At the HSE06-D3(BJ)//r2SCAN+rVV10 level, the reaction [C4H9O3P]H* + Mo(NtBu)2(NMe2)2 → [C4H9O3P]Mo(NtBu)2(NMe2)* + HNMe2 (Mo(NtBu)2(NMe2)2 = bis(tert-butylimido)bis(dimethylamido)molybdenum) at a full inhibitor layer of butylphosphonic acid (bound by BuPO3H2 + OH* → PC4H10O3* + H2O; 3.4 per nm²), less one molecule per cell, on amorphous SiO2 with 4.1 OH per nm² (1.45 nm² cell) (remark: not checked against measurements; a lower path may exist; one patch of a glass that a learned potential made; the slab has a lower form; the top may be a constrained point on the way into the layer) shows a transition-state level, with the zero of energy at the separated reactants of -0.67 eV. According to rev-vdW-DF2//r2SCAN+rVV10, the reaction HfCl4 → HfCl3* + Cl* at a full inhibitor layer of 1,2-ethanedithiol (bound by ethanedithiol → C2H4* + 2 S* + H2; 2.0 per nm²) on clean (110) facet of W (1.48 nm² cell) (remark: not checked against measurements; an unconfirmed saddle; the inhibitors move aside, over an unknown barrier) has a transition-state level, with the zero of energy at the separated reactants of -0.77 eV, an activation energy from the adsorbed state of 0.15 eV and a ΔE_TS = E_TS(with inhibitor) − E_TS(without inhibitor), best site on each surface of 1.85 eV. According to r2SCAN+rVV10, the reaction [C2H6N]* + Mo(C6H6)2 → [C2H6N]Mo(C6H6)* + C6H6 at a full inhibitor layer of bis(dimethylamino)dimethylsilane (bound by SiMe2(NMe2)2 → SiC4H12N* + C2H6N*; 1.1 per nm²), less one molecule per cell, on bare TiN(100) (1.78 nm² cell) (remark: not checked against measurements; a structure isn't fully relaxed; from a constrained structure, not a true saddle; its electronic state is in doubt) has a transition-state level, with the zero of energy at the separated reactants of 1.46 eV. At the rev-vdW-DF2 on r2SCAN+rVV10 geometries level, the reaction Si-H + HF → Si-F + H2 of one molecule with one Si-H bond in a-SiCN:H (21 at.% H, Si46N32C26H28) (mean over 3 typical bonds) (remark: barely checked against measurements; the glass is a bond-switching model; this glass's gap and easiest reactions may be those of defects; probably about 0.2 eV too low, to judge by coupled cluster on molecules) shows a saddle-point energy (isolated molecule + pristine glass taken as zero) of 1.00 eV and an activation energy E_a from the lowest-energy pre-reaction state at the bond of 1.66 eV. According to r2SCAN+rVV10, the reaction Ru(tmm)(CO)3 → Ru(tmm)(CO)2* + CO (Ru(tmm)(CO)3 = tricarbonyl(trimethylenemethane)ruthenium) at a full inhibitor layer of (dimethylamino)trimethylsilane (bound by SiMe3(NMe2) + H* → SiC3H9* + C2H7N; 2.0 per nm²), less one molecule per cell, on β-Si3N4(0001) with 6.0 OH and 6.0 NH per nm² (1.50 nm² cell) (remark: not checked against measurements; an unconfirmed saddle; the slab has a lower form) has a transition-state level, with the zero of energy at the separated reactants of 1.01 eV, an activation energy from the adsorbed state of 1.71 eV and a ΔE_TS = E_TS(with inhibitor) − E_TS(without inhibitor), best site on each surface of -0.13 eV. At the optB88-vdW//r2SCAN+rVV10 level, the reaction O-[C3H9Si]* + GaCl3 → O-GaCl2* + [C3H9Si]Cl at a full inhibitor layer of (dimethylamino)trimethylsilane (bound by SiMe3(NMe2) + H* → SiC3H9* + C2H7N; 2.7 per nm²), less one molecule per cell, on amorphous Al2O3 film surface with an areal OH density of 7.2/nm² (1.11 nm² cell) (remark: not checked against measurements; one patch of a glass that a learned potential made; the slab has a lower form) shows a transition-state level, with the zero of energy at the separated reactants of -0.22 eV, an activation energy from the adsorbed state of 1.95 eV, a ΔE_r for forming the adsorbed products from the non-interacting reactants of -0.50 eV and a ΔE_r for non-interacting reactants going to non-interacting products of -0.03 eV. At the rev-vdW-DF2//r2SCAN+rVV10 level, the ligand transfer F* + Al(C2H5)3 → C2H5* + AlF(C2H5)2, which hands C2H5 to a top Ga atom (originally bonded to 3 F and 2 O) on (010) surface of fluorinated β-Ga2O3, 11.6 F atoms/nm² (1.37 nm² cell) (remark: r2SCAN+rVV10 missed its lab check on barriers; the saddle may be that of another motion; the surface is metastable, as it has a lower form) shows a relative energy of the transition state, with the separated reactants as zero of -2.26 eV, a reverse reaction barrier with the products still adsorbed of 0.58 eV and an E_a,overall (largest rise from any state to a later one, incl. desorption) of 1.40 eV. At the r2SCAN on r2SCAN+rVV10 geometries level, the reaction Si-O + HF → Si-F + H-O of one molecule with one Si-O bond in OSG network (SiCOH) of composition Si32C16O48H32 whose bridging units are 25% CH2 (at one 1.63 Å bond picked for a low transition state, with the attacked Si bonded to 3 O and 1 C, and the leaving O to 2 Si at an angle of 138° to the bond) (remark: barely checked against measurements; the glass is a bond-switching model; probably about 0.2 eV too low, to judge by coupled cluster on molecules; the highest of 2 saddles) shows a saddle-point energy (isolated molecule + pristine glass taken as zero) of 0.52 eV and an activation energy E_a from the lowest-energy pre-reaction state at the bond of 0.90 eV. At the rev-vdW-DF2//r2SCAN+rVV10 level, the reaction Ru(EtCp)2 → C14H17Ru* + H* (by C-H scission; Ru(EtCp)2 = bis(ethylcyclopentadienyl)ruthenium) at a full inhibitor layer of trichloro(propyl)silane (bound by Si(nPr)Cl3 → SiC3H7Cl* + 2 Cl*; 1.3 per nm²) on bare Ru(0001) (1.57 nm² cell) (remark: not checked against measurements; from a constrained structure, not a true saddle; the inhibitors move aside, over an unknown barrier) shows a transition-state level, with the zero of energy at the separated reactants of -0.68 eV, an activation energy from the adsorbed state of 0.65 eV and a ΔE_TS = E_TS(with inhibitor) − E_TS(without inhibitor), best site on each surface of 1.15 eV. At the ωB97M-V//r2SCAN+rVV10 with a CCSD(T) cluster correction level, the reaction Si2H6 → SiH2(SiH3)* + H* (opening one of the surface's Si-Si bonds) on H-terminated Si(100)-(2×1), one H per surface dimer atom (1.18 nm² cell) (remark: r2SCAN+rVV10 missed its lab check on barriers) shows a transition-state level, with the zero of energy at the separated reactants of 2.04 eV. At the rev-vdW-DF2//r2SCAN+rVV10 level, the reaction Hf(NMe2)4 → C8H23HfN4* + H* (by C-H scission; Hf(NMe2)4 = tetrakis(dimethylamido)hafnium) at a full inhibitor layer of butylphosphonic acid (bound by BuPO3H2 → PC4H10O3* + ½ H2; 5.4 per nm²) on clean (111) facet of Cu (1.48 nm² cell) (remark: not checked against measurements; a surface atom is drawn up, over an unknown barrier; from a constrained structure, not a true saddle) shows a transition-state level, with the zero of energy at the separated reactants of 3.16 eV and an activation energy from the adsorbed state of 3.64 eV. According to r2SCAN+rVV10, the reaction O-H* + Hf(NEtMe)4 → O-Hf(NEtMe)3* + HNEtMe (Hf(NEtMe)4 = tetrakis(ethylmethylamido)hafnium) on wurtzite CoO(0001) with 5.7 bridging OH per nm² (a model of native cobalt oxide) (1.40 nm² cell) (remark: this method missed its lab check on barriers) has a transition-state level, with the zero of energy at the separated reactants of -2.26 eV. According to r2SCAN on r2SCAN+rVV10 geometries, the reaction Si-F + HBr → Si-Br + HF of one molecule with one Si-F bond in amorphous fluorinated silicon oxide (SiOF) with 7 at.% fluorine (simulation cell Si36F8O68) (at one 1.58 Å bond picked for a low transition state, with the attacked Si bonded to 1 F and 3 O, and the leaving F to 1 Si) (remark: barely checked against measurements; the glass is a bond-switching model; probably about 0.2 eV too low, to judge by coupled cluster on molecules) has a saddle-point energy (isolated molecule + pristine glass taken as zero) of 1.66 eV and an activation energy E_a from the lowest-energy pre-reaction state at the bond of 1.85 eV. At the rev-vdW-DF2//r2SCAN+rVV10 level, the reaction SiMe2(nBu)(NMe2) → SiMe2(nBu)* + NMe2* (SiMe2(nBu)(NMe2) = butyl(dimethylamino)dimethylsilane) on amorphous HfO2 film surface with an areal OH density of 6.7/nm² (1.19 nm² cell) (remark: r2SCAN+rVV10 missed its lab check on barriers; a lower path may exist; one patch of a glass that a learned potential made) shows a transition-state level, with the zero of energy at the separated reactants of 0.58 eV. According to rev-vdW-DF2//r2SCAN+rVV10, the reaction Ru(tmm)(CO)3 → Ru(tmm)(CO)2* + CO (Ru(tmm)(CO)3 = tricarbonyl(trimethylenemethane)ruthenium) at a full inhibitor layer of butylphosphonic acid (bound by BuPO3H2 + OH* → PC4H10O3* + H2O; 3.4 per nm²) on amorphous TiO2 film surface with an areal OH density of 4.1/nm² (1.46 nm² cell) (remark: not checked against measurements; one patch of a glass that a learned potential made) has a transition-state level, with the zero of energy at the separated reactants of 1.80 eV, an activation energy from the adsorbed state of 2.45 eV, a ΔE_TS = E_TS(with inhibitor) − E_TS(without inhibitor), best site on each surface of 0.75 eV, a ΔE_r for forming the adsorbed products from the non-interacting reactants of 1.25 eV and a ΔE_r for non-interacting reactants going to non-interacting products of 1.39 eV. At the PBE0-D3(BJ) on r2SCAN+rVV10 geometries level, the reaction B-O + HF → B-F + H-O of one molecule with one B-O bond in borosilicate glass (BSG) with 4 B atoms per 15 Si atoms (Si30B8O72 cell) (at one 1.37 Å bond picked for a low transition state, with the attacked B bonded to 3 O, and the leaving O to 1 B and 1 Si at an angle of 124° to the bond) (remark: barely checked against measurements; the glass is a bond-switching model; probably about 0.2 eV too low, to judge by coupled cluster on molecules) shows a saddle-point energy (isolated molecule + pristine glass taken as zero) of 0.44 eV and an activation energy E_a from the lowest-energy pre-reaction state at the bond of 0.89 eV. At the r2SCAN+rVV10 level, the reaction O-H* + MoO2Cl2 → O-MoOCl2(OH)* on amorphous Ta2O5 with 4.7 OH per nm² (1.27 nm² cell) (remark: this method missed its lab check on barriers; a lower path may exist; a proton moves first, over the path's highest saddle; one patch of a glass that a learned potential made; other bonds change too; the slab has a lower form) shows a transition-state energy (relative to the separated reactants, after a proton's move) of -1.65 eV. At the rev-vdW-DF2 on r2SCAN+rVV10 geometries level, the reaction Si-C + H2O → Si-OH + H-C of one molecule with one Si-C bond in amorphous SiBCN (hydrogen content 8 at.%, cell composition Si28B24N54C8H10) (at one 1.9 Å bond picked as typical, with the attacked Si bonded to 2 N and 2 C, and the leaving C to 2 B and 2 Si at angles of 95°, 115° and 130° to the bond) (remark: barely checked against measurements; the glass is a bond-switching model; other bonds change too; this glass's gap and easiest reactions may be those of defects; probably about 0.2 eV too low, to judge by coupled cluster on molecules; the attacked bond doesn't fully break) shows a saddle-point energy (isolated molecule + pristine glass taken as zero) of 2.17 eV and an activation energy E_a from the lowest-energy pre-reaction state at the bond of 2.34 eV. According to r2SCAN+rVV10, the reaction [CH3S]* + MoO2Cl2 → Cl* + [CH3S]MoO2Cl at a full inhibitor layer of methanethiol (bound by MeSH → CH3S* + ½ H2; 7.8 per nm²) on bare Mo(110) (1.54 nm² cell) (remark: not checked against measurements; an unconfirmed saddle) has a transition-state level, with the zero of energy at the separated reactants of 0.74 eV. At the PBE0-D3(BJ) on r2SCAN+rVV10 geometries level, the reaction Si-H + H2S → Si-SH + H2 of one molecule with one Si-H bond in a-SiCN:H (39 at.% H, Si36N22C28H54) (at one 1.49 Å bond picked for a low transition state, with the attacked Si bonded to 1 H, 2 N and 1 C, and the leaving H to 1 Si) (remark: barely checked against measurements; the glass is a bond-switching model; other bonds change too; probably about 0.2 eV too low, to judge by coupled cluster on molecules) shows a saddle-point energy (isolated molecule + pristine glass taken as zero) of 1.35 eV and an activation energy E_a from the lowest-energy pre-reaction state at the bond of 1.89 eV. According to r2SCAN+rVV10, the reaction B-O + H2 → B-H + H-O of one molecule with one B-O bond in borophosphosilicate glass with three B and two P to 14 Si (modelled as Si28B6P4O75) (at one 1.35 Å bond picked for a low transition state, with the attacked B bonded to 3 O, and the leaving O to 1 B and 1 Si at an angle of 134° to the bond) (remark: barely checked against measurements; the glass is a bond-switching model; probably about 0.2 eV too low, to judge by coupled cluster on molecules; the highest of 2 saddles; the attacked bond doesn't fully break) has a saddle-point energy (isolated molecule + pristine glass taken as zero) of 0.85 eV and an activation energy E_a from the lowest-energy pre-reaction state at the bond of 0.72 eV. At the r2SCAN+rVV10 level, the reaction Si-CH3 + H2 → Si-H + CH4 of one molecule with one Si-CH3 bond in hydrogenated amorphous silicon carbide (SiC:H) with 42% H (modelled as Si40C44H60) (lowest found in a search over such bonds) (remark: barely checked against measurements; the glass is a bond-switching model; probably about 0.2 eV too low, to judge by coupled cluster on molecules) shows a saddle-point energy (isolated molecule + pristine glass taken as zero) of 2.58 eV. At the optB88-vdW//r2SCAN+rVV10 level, the reaction Mo(PhEt)2 → C16H19Mo* + H* (by C-H scission; Mo(PhEt)2 = bis(ethylbenzene)molybdenum) on clean (111) facet of Pt (1.07 nm² cell) (remark: r2SCAN+rVV10 missed its lab check on barriers; a structure isn't fully relaxed; crowded by its periodic images; its electronic state is in doubt) shows a transition-state level, with the zero of energy at the separated reactants of -1.87 eV. According to r2SCAN on r2SCAN+rVV10 geometries, the reaction Si-O + CH3OH → Si-OCH3 + H-O of one molecule with one Si-O bond in low-k organosilicate glass (SiCOH) with a 2:3 CH3:Si ratio (Si27C18O45H54 supercell) (lowest found in a search over such bonds) (remark: barely checked against measurements; the glass is a bond-switching model; probably about 0.2 eV too low, to judge by coupled cluster on molecules) has a saddle-point energy (isolated molecule + pristine glass taken as zero) of 1.03 eV.